rev-vdW-DF2 predicts that WMoS2Se2 in Pmc21 has an electron effective mass of 0.62 m₀.